HSE06 predicts that a CaCo2SiP(100) slab (I4mm, No. 107) (7.6 Å film) has a mean density of states in a window of roughly ±0.2 eV centred on EF of 0.380 states/eV per atom. r2SCAN+D3(BJ)-ATM+SOC gives a SrPtCuAl5(010) slab (Imm2, No. 44) (14.6 Å film) an E_vac − EF of 3.9 eV. GGA-PBEsol predicts that a cobalt-for-palladium substitution in ScPdAg (I4mm, No. 107) (1 in 9) has a mean density of states in a window of roughly ±0.4 eV centred on EF of 0.611 states/eV per atom, a spin polarization around the Fermi energy of -9.99 %, a net μ_spin per cell of 1.159 Bohr magnetons and a largest local magnetic moment (spin contribution) of 1.157 Bohr magnetons. BLYP gives an AuCu3Al2(001) slab (I4_1/amd, No. 141) (11.5 Å film) (remark: doubtful) a mean density of states in a window of roughly ±0.2 eV centred on EF of 0.377 states/eV per atom.